Simulation summary

With HSE06, we obtain for Ru₂SiGe (P2₁, No. 4) an alloy formation enthalpy from the P213 parent compounds RuSi and RuGe of 13.90 meV per atom.